Simulation summary

compound  case  method  remark  d_TS(Si-H), breaking bond [Å]  ν‡ (magnitude of the imaginary frequency, fixed slab) [1/cm]  net QTAIM charge on the adsorbate in the transition state [e]  ZPE difference between transition state and initial state [eV]
elementary step SiH3Cl* → SiH2Cl* + H* on δ-phase Ni2Si(100) in the b < a < c axis setting (Ni termination) with Si pre-adsorbed at 13.4 per nm²  slab area 1.05 × 10⁻¹⁴ cm² per cell  rev-vdW-DF2  the surface itself rearranges  1.66  206  -0.25  -0.08